First-principles data

Calculations on an O vacancy holding two H in amorphous In-Ga-Zn oxide (In:Ga:Zn = 1:2:1) (avg. over sites) with HSE06 (relaxed in HSE06) (remark: a learned potential made the glass; not checked against measurements; a larger cell would probably lower r2SCAN's barrier at some sites) yield a lowest energy barrier for two metal-bonded hydrogen atoms to combine into H<sub>2</sub> in a single hop (charge state 0) of 1.26 eV. Calculations on lanthanum-doped wurtzite Al<sub>0.75</sub>Sc<sub>0.25</sub>N (16.7% of cation sites) (+3% biaxially strained (0001) film, disorder represented by a single Al<sub>28</sub>Sc<sub>12</sub>La<sub>8</sub>N<sub>48</sub> SQS, concerted polarization flip through the flat-layered hexagonal structure) with r2SCAN+rVV10 yield a mean anion–cation relative displacement of 0.930 Å and a path-averaged effective charge of an anion of -3.06 e. With harmonic transition-state theory on optB88-vdW//rev-vdW-DF2, we obtain for CH<sub>2</sub>CNH(ads) → CH<sub>2</sub>CN(ads) + H(ads) on Ni-terminated δ-Ni<sub>2</sub>Si(100) (axes b < a < c) (remark: the same calculation in rev-vdW-DF2 missed its lab check on barriers) a log10 k<sub>fwd</sub> (s⁻¹) at 200 °C of 3.7, a log10 k<sub>fwd</sub> (s⁻¹) at 300 °C of 5.5, a log10 k<sub>fwd</sub> (s⁻¹) at 400 °C of 6.9, a log10(k<sub>rev</sub>/s⁻¹) at 300 °C, per site at unit coverages of 3.8 and a base-10 logarithm of the reactive sticking coefficient at 300 °C of 0.0. Calculations on an O atom (neighbours Ga at 1.88 Å (which has 5 O), Ga at 1.89 Å (5 O), Ga at 1.91 Å (5 O)) in Ga<sub>2</sub>O<sub>3</sub> (amorphous) (defect-free, melt-quenched sample 4) with HSE06 ΔSCF on r2SCAN geometries (remark: not checked against measurements; a learned potential made the glass) yield an oxygen 1s core-level binding energy minus its mean value in the film without defects of 0.05 eV.